{"formula": "BaCaP4O12", "sg": "P21/c, monoclinic", "xc": "DFT-r2SCAN", "rms displacement of P along the a axis at 298 K [Å]": 0.082, "root-mean-square displacement of phosphorus atoms along b at 298 K [Å]": 0.090, "rms displacement of P along c at 298 K [Å]": 0.092, "rms displacement of O along the a axis at 298 K [Å]": 0.111, "root-mean-square displacement of oxygen atoms along b at 298 K [Å]": 0.120, "rms displacement of O along c at 298 K [Å]": 0.121}
{"formula": "Mn2Os(CN)6", "sg": "P-31m, trigonal", "xc": "DFT-r2SCAN", "rms displacement of N along c at 298 K [Å]": 0.112, "square root of the mean-square displacement (MSD) of N along an axis normal to c at 298 K [Å]": 0.121}
{"formula": "Gd2B4O9", "sg": "P-1", "xc": "DFT-r2SCAN", "rms displacement of Gd along the a axis at 298 K [Å]": 0.064, "root-mean-square displacement of gadolinium atoms along b at 298 K [Å]": 0.062, "rms displacement of Gd along c at 298 K [Å]": 0.059, "rms displacement of B along the a axis at 298 K [Å]": 0.062, "root-mean-square displacement of boron atoms along b at 298 K [Å]": 0.064, "rms displacement of B along c at 298 K [Å]": 0.063}
{"formula": "MgSn(BO3)2", "sg": "R-3, rhombohedral", "xc": "DFT-r2SCAN", "rms displacement of Mg along c at 298 K [Å]": 0.072, "square root of the mean-square displacement (MSD) of Mg along an axis normal to c at 298 K [Å]": 0.070, "rms displacement of Sn along c at 298 K [Å]": 0.059, "square root of the mean-square displacement (MSD) of Sn along an axis normal to c at 298 K [Å]": 0.053, "rms displacement of B along c at 298 K [Å]": 0.072, "square root of the mean-square displacement (MSD) of B along an axis normal to c at 298 K [Å]": 0.061}
{"formula": "CaZnSi2N4", "sg": "I-4, tetragonal", "xc": "DFT-r2SCAN", "rms displacement of Ca along c at 298 K [Å]": 0.118, "square root of the mean-square displacement (MSD) of Ca along an axis normal to c at 298 K [Å]": 0.066, "rms displacement of Zn along c at 298 K [Å]": 0.085, "square root of the mean-square displacement (MSD) of Zn along an axis normal to c at 298 K [Å]": 0.081, "rms displacement of Si along c at 298 K [Å]": 0.061, "square root of the mean-square displacement (MSD) of Si along an axis normal to c at 298 K [Å]": 0.056}
{"formula": "CaCd2P2", "sg": "P-3m1, trigonal", "xc": "DFT-r2SCAN", "rms displacement of Ca along c at 298 K [Å]": 0.102, "square root of the mean-square displacement (MSD) of Ca along an axis normal to c at 298 K [Å]": 0.103, "rms displacement of Cd along c at 298 K [Å]": 0.114, "square root of the mean-square displacement (MSD) of Cd along an axis normal to c at 298 K [Å]": 0.101, "rms displacement of P along c at 298 K [Å]": 0.097, "square root of the mean-square displacement (MSD) of P along an axis normal to c at 298 K [Å]": 0.087}
{"formula": "double perovskite Sr2MnMoO6", "sg": "P21/c, monoclinic", "xc": "r2SCAN+U", "rms displacement of Sr along the a axis at 298 K [Å]": 0.090, "root-mean-square displacement of strontium atoms along b at 298 K [Å]": 0.095, "rms displacement of Sr along c at 298 K [Å]": 0.091, "rms displacement of Mn along the a axis at 298 K [Å]": 0.075, "root-mean-square displacement of manganese atoms along b at 298 K [Å]": 0.075, "rms displacement of Mn along c at 298 K [Å]": 0.077}
{"formula": "Cu2Ge(PO4)2(OH)2·4H2O", "sg": "P21/c, monoclinic", "xc": "DFT-r2SCAN", "rms displacement of H along the a axis at 298 K [Å]": 0.176, "root-mean-square displacement of hydrogen atoms along b at 298 K [Å]": 0.215, "rms displacement of H along c at 298 K [Å]": 0.194, "rms displacement of P along the a axis at 298 K [Å]": 0.069, "root-mean-square displacement of phosphorus atoms along b at 298 K [Å]": 0.095, "rms displacement of P along c at 298 K [Å]": 0.080}
{"formula": "LiTi3S6", "sg": "P-3m1", "xc": "r2SCAN+rVV10", "rms displacement of Li along c at 298 K [Å]": 0.123, "square root of the mean-square displacement (MSD) of Li along an axis normal to c at 298 K [Å]": 0.142, "rms displacement of Ti along c at 298 K [Å]": 0.103, "square root of the mean-square displacement (MSD) of Ti along an axis normal to c at 298 K [Å]": 0.097, "rms displacement of S along c at 298 K [Å]": 0.090, "square root of the mean-square displacement (MSD) of S along an axis normal to c at 298 K [Å]": 0.084}
{"formula": "Sr2Zn2Sb2O", "sg": "P63/mmc", "xc": "DFT-r2SCAN", "rms displacement of Sr along c at 298 K [Å]": 0.108, "square root of the mean-square displacement (MSD) of Sr along an axis normal to c at 298 K [Å]": 0.105, "rms displacement of Zn along c at 298 K [Å]": 0.097, "square root of the mean-square displacement (MSD) of Zn along an axis normal to c at 298 K [Å]": 0.104, "rms displacement of Sb along c at 298 K [Å]": 0.100, "square root of the mean-square displacement (MSD) of Sb along an axis normal to c at 298 K [Å]": 0.091}
{"formula": "GdLu3S6", "sg": "P21/m, monoclinic", "xc": "DFT-r2SCAN", "rms displacement of Gd along the a axis at 298 K [Å]": 0.083, "root-mean-square displacement of gadolinium atoms along b at 298 K [Å]": 0.077, "rms displacement of Gd along c at 298 K [Å]": 0.085, "rms displacement of Lu along the a axis at 298 K [Å]": 0.088, "root-mean-square displacement of lutetium atoms along b at 298 K [Å]": 0.081, "rms displacement of Lu along c at 298 K [Å]": 0.083}
{"formula": "Sn3WO6", "sg": "C2/c", "xc": "r2SCAN+rVV10", "rms displacement of Sn along the a axis at 298 K [Å]": 0.117, "root-mean-square displacement of tin atoms along b at 298 K [Å]": 0.116, "rms displacement of Sn along c at 298 K [Å]": 0.108, "rms displacement of W along the a axis at 298 K [Å]": 0.087, "root-mean-square displacement of tungsten atoms along b at 298 K [Å]": 0.087, "rms displacement of W along c at 298 K [Å]": 0.087}